Task: estimate the r2SCAN result for ZrV₂Mo [Immm].
Answer: mean Bader effective charge QB of Zr 0.97 e, mean Bader effective charge QB of V 0.16 e and mean Bader effective charge QB of Mo -1.29 e

Task: estimate the r2SCAN result for CaLaZn₁₀ [Pmmm].
Answer: mean Bader effective charge QB of Ca 1.37 e, mean Bader effective charge QB of La 1.40 e and mean Bader effective charge QB of Zn -0.28 e